K2TaNbO6 [No. 44], biaxial ε∥ = -1%, (010) plane / DD-r²SCANH+SOC (remark: doubtful: the cell's symmetry or starting geometry may have kept it from a lower structure) / computed Eg^dir: 3.646 eV
Hf3ScP4 [No. 156] / r²SCAN / volume: 18 Å^3/atom
Ti6GaSb [No. 200] / PET-OMat-S (machine-learned potential) / formation energy per atom: -0.3 eV/atom
GeSn6C [No. 156], (0001)-plane biaxial strain: +2.4%, cell clamped out of plane / GFN1-xTB (tight binding) / E(ε) − E(0): 11.99 meV per atom / average in-plane normal stress (+ tensile, − compressive): 2.910 GPa
CsRbZn2As2 [No. 164] / HSE06 / average electron effective mass: 0.11 m_e
wurtzite CdTe [P63mc], +1% uniaxial strain along [0001] / optB88-vdW / lowest Γ-point phonon frequency excluding acoustic modes (imaginary reported as negative): 29.14 cm⁻¹
LiMgBO3 (lithium magnesium borate) [No. 2] / r²SCAN (remark: without LO-TO splitting) / highest phonon wavenumber at q = 0 (without LO–TO splitting): 1272 cm⁻¹
PbGe13 [I-4m2] / r²SCAN / lowest Γ-point phonon frequency excluding acoustic modes (imaginary reported as negative): 32.85 cm⁻¹ / average κL at 300 K: 17.06 W/m·K / phonon thermal conductivity perpendicular to the c-axis at 300 K: 21.71 W/m·K / mean κ_lat of the monoisotopic crystal at T = 300 K: 18.59 W/m·K